When a Si dangling bond (three C back-bonds) near the nitrided SiO₂/4H-SiC(0001) and (000-1) interfaces (0.7 Å into the 4H-SiC from interface 1, the Si face, (0001), of 4H-SiC against nitrided SiO2, total charge 0, reaction: Si-H + HCl → Si-Cl + H2) is calculated with HSE06 (remark: one path at one site in one model; not checked against measurements), the energy of the initial state relative to the neutral passivated site alone and HCl in the gas is 1.63 eV, the energy of the transition state relative to the neutral passivated site alone and HCl in the gas is 2.79 eV and the reaction energy from separated reactants to separated products is -0.27 eV.

We ran transition-state theory with Eckart tunneling on ωB97M-V//ωB97X-D3(BJ) on the protolytic elimination of HCl from WO(OH)₂Cl₂ + H₂O to form WO(OH)₃Cl in the gas phase (remark: this method missed its lab check on rates) and found that its log10 of the rate constant in cm³ molecule⁻¹ s⁻¹ (100 °C, high-pressure limit) is -14.5, its log10 of the rate constant in cm³ molecule⁻¹ s⁻¹ (200 °C, high-pressure limit) is -14.3, its log10 of the rate constant in cm³ molecule⁻¹ s⁻¹ (300 °C, high-pressure limit) is -14.2 and its log10 of the rate constant in cm³ molecule⁻¹ s⁻¹ (400 °C, high-pressure limit) is -14.1.

When substitutional Ti on the Co site at the coincidence-site interface of Si-terminated CoSi₂(111) and Ta-terminated WC-structured TaN(0001) (solute on an Co site 1.1 Å from the interface, one per 0.86 nm², 7:12 cell match, 10.9° rotation, TaN strain -2.2% and -2.2%) is calculated with r²SCAN (remark: not checked against measurements; an idealized interface, with no sites tried inside the TaN; the solute relaxes over 1 Å off that site), the segregation energy from its most stable form, off the lattice sites beside an empty Co site, in bulk CoSi2 (negative if bound) is -0.48 eV.

When the band of the antisymmetric Al-O stretch of O bonded to three Al (one mode per cell) at the reacting site after the step O-SiMe3* + Al2Me6 → O-Al2Me5* + SiMe4 (earlier: SiMe3(NMe2) binds at O-H and loses NMe2 as HNMe2) on hydroxyl-terminated α-Al₂O₃(0001) (15.3 μ-OH/nm²) (cell area 1.4 nm²) is calculated with PBEsol (remark: the product may have lower forms), the mean length of the stretching bonds is 1.789 Å.

When an As dangling bond (backed by two Ga and one As) with O in place of the As near the interface of Al2O3 on As-terminated GaAs(001) (within GaAs at 1.2 Å from interface 2, formed by Al₂O₃ and the lower GaAs(001) surface terminated by arsenic) is calculated with TASK (remark: one site in one model; the same calculation in HSE06 missed its lab check), the transition level above valence band of GaAs (-1/-2) is 0.79 eV.

When the recoil ejection of SiCl from the surface of HCl/Si(100) at a coverage of 1.7 HCl per nm² (starting from the clean p(2×2) buckled-dimer surface) (1.18 nm² cell, 0 K, one simulation of a 9.443 eV kick along the outward normal to the whole SiCl unit, which is anchored by 3 Si-Si bonds and whose Si sits 1.94 Å below the top atom) is calculated with r2SCAN molecular dynamics, the force pulling the SiCl back (at 124 fs) is 0.65 eV/Å and the force pulling the SiCl back (at 168 fs) is 0.27 eV/Å.

We ran r2SCAN on HSE06 geometries on Mg_Hf-Va_O in hafnium zirconate (space group #7) (polar orthorhombic phase, Hf and Zr in alternate (001) planes, charge -1, spin 1/2, on the O site with 2 Hf and 1 Zr at a mean 2.11 Å, about C1 symmetry, nucleus: Zr with 6 O at 2.02 to 2.23 Å, with the most spin) (remark: the isotropic part is numerically unsure by about 3 MHz; the isotropic part lacks core polarization; in a test radical the isotropic part was over 25% off the all-electron value) and found that its isotropic ⁹¹Zr hyperfine coupling a is -88.3 MHz.

We ran harmonic transition-state theory on rev-vdW-DF2 on the dissociation of adsorbed Ru(CH₃NC(CH₃)NCH₂) into adsorbed Ru and adsorbed CH₃NC(CH₃)NCH₂ on Al/Ru-terminated RuAl(110) (remark: this method missed its lab check on barriers; the saddle has no imaginary mode on a rigid slab) and found that its log10 of the forward rate constant in s⁻¹ (200 °C) is 3.0, its log10 of the forward rate constant in s⁻¹ (300 °C) is 4.6, its log10 of the forward rate constant in s⁻¹ (400 °C) is 5.7 and its log10 of the backward rate constant in s⁻¹ (300 °C, per site at unit coverages) is 5.2.

When the etch step (*N)2(*NH)TiF + HF(g) + H2O(g) → (*N)2TiF2···*NH2 + H2O(g) (HF adding across the Ti-N back bond (to *NH), with H2O as the proton's relay; Ti in place of the reacting Si atom) on β-Si₃N₄(0001) with NH₂ and NH coverages of 6.0 and 6.0 nm⁻² (1.50 nm² surface cell) is calculated with transition-state theory on HSE06-D3(BJ)//r2SCAN+rVV10 with a CCSD(T) cluster correction (remark: r2SCAN+rVV10 missed its lab check on barriers; a lower path may exist), the log10 of the rate constant of crossing the barrier in s⁻¹ (from the adsorbed state, 25 °C) is -5.6, the log10 of the rate constant of crossing the barrier in s⁻¹ (from the adsorbed state, 250 °C) is 2.4 and the log10 of the rate constant of crossing the barrier in s⁻¹ (from the adsorbed state, 600 °C) is 6.7.

When an O atom (bonded to 2 Ga and 1 Zn; 3.97 Å from the defect) at an O vacancy (charge 0; the missing O was bonded to 3 Zn; nearest metals Zn at 1.6 Å, Zn at 1.7 Å, Zn at 2.1 Å, Zn at 3.0 Å and Zn at 3.0 Å) in amorphous In-Ga-Zn oxide (In:Ga:Zn = 1:1:4) is calculated with HSE06 on r2SCAN geometries (remark: such values missed their lab check; a learned potential made the glass), the quadrupole coupling C_Q of ¹⁷O is 4.54 MHz.

When the band of the bend of CH bonded to two C and Ru (mixed with the C-C stretch of CH bonded to two C and Ru; the 3rd highest in wavenumber of 4 such; 2 modes per cell) at the reacting site before the step O-H* + O-Ru(C5H5)* → (O)2Ru* + CpH (earlier: RuCp2 binds at O-H and loses Cp as CpH) on amorphous SiO2 with 4.1 OH per nm² (1.5 nm² cell) is calculated with r2SCAN+rVV10 (remark: such values missed their lab check in r2SCAN+rVV10; one small patch, and a learned potential made the glass), the harmonic wavenumber (intensity-weighted mean) is 1012 cm-1 and the harmonic wavenumber with D in place of H is 779 cm-1.

We ran LAK on r2SCAN geometries on GaAlAs₂ (P-4m2) at a substitutional Te doping level of 1.4×10²¹/cm³ (6.25% of As positions) (ordered alloy supercell, periodic charge-neutral doping, pristine r2SCAN lattice constants, SOC not included) (remark: the same calculation in HSE06 missed its lab check) and found that its calculated change in the band gap (undoped host with as many electrons in jellium) is -0.005 eV.

We ran r²SCAN on a Zn atom (bonded to 4 O; 3.83 Å from the defect) at an O vacancy (charge +2; the missing O was bonded to 2 In and 1 Zn; nearest metals In at 2.4 Å, In at 2.4 Å, Zn at 2.7 Å, Zn at 3.0 Å and Zn at 3.4 Å) in amorphous ternary oxide containing indium and zinc in a mole ratio of 1 to 3 (remark: such values missed their lab check; a learned potential made the glass) and found that its quadrupole coupling C_Q of ⁶⁷Zn is -31.9 MHz and its field-gradient asymmetry η is 0.47.

We ran r²SCAN on C_O-Gaᵢ in beta-gallium sesquioxide (space group #12) (charge +3, at a 3-fold site of O, C1 symmetry, further mode above the host's phonon bands: the only one, largest on an O with 3 Ga as neighbours) and found that its harmonic wavenumber is 857 cm-1.

We ran r²SCAN on S_O-Fᵢ in monoclinic hafnium(IV) oxide (most stable configuration of each charge state) (remark: not checked against measurements) and found that its lowest principal value of the elastic dipole (positive if it expands the crystal) (charge -1, Fermi level at the valence band top) is 5.8 eV, its middle principal value of the elastic dipole (positive if it expands the crystal) (charge -1, Fermi level at the valence band top) is 13.5 eV and its highest principal value of the elastic dipole (positive if it expands the crystal) (charge -1, Fermi level at the valence band top) is 22.2 eV.

When sulfur substituted for silicon at the coincidence interface between silicon-terminated NiSi₂(111) and tantalum-terminated WC-structured TaN(0001) (1 solute per 0.88 nm², 7:12 surface unit cell match, twist angle 10.9°, TaN strain -1% and -1%) is calculated with r²SCAN (remark: not checked against measurements; an idealized interface, with no sites tried inside the TaN; the host has moments that may be an artifact; the conductor would break within itself first), the free-surface segregation energy from a substitutional site in bulk NiSi2 (negative if bound) (solute on the TaN fracture surface) is -4.73 eV.